formula	space group	functional	square of the largest thickness-shear coupling factor k [%]	maximum e_31,f [C m⁻²]	largest energy harvesting figure of merit e_31,f²/ε [GPa]
AgAlGeSe4	I-4	r2SCAN+rVV10 and r2SCAN	1.5	0.22	0.58